Hf3AlO (Cmcm) | r²SCAN | E_f: -1.31 eV/atom